Computed values

A selenium atom occupying an antimony lattice site in CsSnSb (P3m1) (1 of 9 replaced) was studied in HSE, where its calculated HOMO-LUMO gap equals 0.000 eV. Within LDA, a phosphorus atom occupying a germanium lattice site (next to 4 Si) in ordered Ge₀.₂₅Si₀.₇₅ (Pm) (1 of 8 replaced) is found to have a calculated HOMO-LUMO gap of 0.000 eV. Neutral aluminum on the arsenic site (site 1 of 3) in In₆AlP₄As₃ (Cm) (supercell of 42 atoms) was studied in HSE (remark: doubtful: the moment doesn't fit the electron count, so bands are partly filled on this k-mesh), where its calculated HOMO-LUMO gap equals 0.000 eV, its net spin magnetic moment per cell equals 0.500 μ_B and its maximum local spin moment equals 0.056 μ_B. Ga₄Al₂AsSb₅ (P1) was studied in optB88-vdW, where its calculated HOMO-LUMO gap equals 0.041 eV. Within GGA-PBEsol, Bi substituting for S (next to 2 Co, 1 Cr and 1 Mg) in MgCoCrS4 (Imma) (1 in 16) (remark: doubtful: the moment doesn't fit the electron count, so bands are partly filled on this k-mesh) is found to have a calculated HOMO-LUMO gap of 0.000 eV. Cd2Al7GeAs8S2 (Pm) (close pair) was studied in r²SCAN, where its calculated HOMO-LUMO gap equals 0.000 eV. Si substituting for P in Sr3Ca3As4P2 (P-62m) (1 in 6) was studied in LDA, where its calculated HOMO-LUMO gap equals 0.000 eV. Within PBE0, a nitrogen atom occupying an oxygen lattice site (site 2 of 7) in Li₂Ti₆O₁₃ (C2/m) (with 7.69% nitrogen) is found to have a calculated HOMO-LUMO gap of 2.390 eV, a net spin magnetic moment per cell of 1 μ_B and a maximum local spin moment of 0.618 μ_B. Hg substituting for Cd (site 4 of 4) in Cd4Zn2Se3Te3 (P3m1) (1 in 12) was studied in rev-vdW-DF2, where its calculated HOMO-LUMO gap equals 0.107 eV. BaAuSb (P6₃/mmc) was studied in HSE, where its calculated HOMO-LUMO gap equals 0.000 eV. A zinc atom occupying a gallium lattice site (site 4 of 5) in InGa₅As₃Sb₃ (P1) (1 of 20 replaced) was studied in GGA-PBEsol, where its calculated HOMO-LUMO gap equals 0.000 eV. A magnesium atom occupying an aluminum lattice site in RuAl₂ (I4/mmm) (1 of 18 replaced) was studied in GGA-PBEsol, where its calculated HOMO-LUMO gap equals 0.000 eV.